Simulation summary

We ran optB88-vdW//rev-vdW-DF2 on CH₃N(CH)CH₂* + O* -> CH₃N(CH)CH* + OH* on Mo (110) (remark: the same calculation in rev-vdW-DF2 missed its lab check) and found that its ETS − EIS, with the reactants adsorbed separately as the initial state is 1.50 eV.

When a Si self-interstitial (Siᵢ) in beta-Si₃N₄ (P6₃/m, no. 176) (net charge +2 e) is calculated with r2SCAN (remark: such values missed their lab check), the initial-state ΔBE(N 1s) vs. defect-free crystal (single atom at r = 3.1 Å from defect center) is 1.24 eV.